Calculated properties

With PBEsol, we obtain for GaSbNP in P3m1 an atomic volume of 18.7 Å³/atom.
Calculations on PbSTe in P6_3mc (on the lattice of SnSTe) with rVV10 (remark: without LO-TO splitting) yield a highest phonon wavenumber at q = 0 (without LO–TO splitting) of 196 cm⁻¹.
Calculations on HfYB4 (hafnium yttrium boride) in Pmmm with SevenNet-l3i5 (machine-learned potential) yield an atomic volume of 10.9 Å³/atom.
Calculations on VAl in Cm with r2SCAN+rVV10 (remark: doubtful: it includes the strain energy of another functional's geometry) yield an E_f of -0.23 eV/atom.
With WC, we obtain for BaSrCuAg intermetallic in F-43m (on the lattice of BaSrPdAg) a density of electronic states g(E) within roughly 0.2 eV on either side of the Fermi level of 0.718 states/eV per atom and a ⟨vF⟩ of 5.047 10⁵ m/s.
With PBEsol, we obtain for Na2TlInCl4 (sodium thallium indium chloride) in P2/m (on the lattice of Na2TlInBr4) an average high-frequency dielectric constant of 3.378 and a zero-frequency electronic refractive index (directional average) of 1.838.
With PBE0-1/3, we obtain for MgCd3SeTe3 in Pmm2 (+1% uniaxial strain along [010]) a calculated band-gap energy of 2.94 eV.
Calculations on AgCuAl2S2Te2 in C2 with PBEsol yield an E_f of -0.49 eV/atom.
Calculations on HfSnGe2O8 in Pmmm with AM05 yield a calculated smallest direct gap of 1.401 eV.
Calculations on SnGeSiO6 in P312 with r2SCAN yield an E_f of -2.17 eV/atom.
Calculations on ScNbRu4 in F-43m with PBEsol yield a ν_VRH of 0.365, an isotropic aggregate VP of 5.917 km/s, a polycrystalline shear wave velocity of 2.725 km/s and an elastic-constant Debye temperature TD of 366.9 K.
Calculations on ZrTiCl6 (zirconium titanium chloride) in Fm-3m with r2SCAN (remark: not the ground state) yield an E_f of -1.88 eV/atom.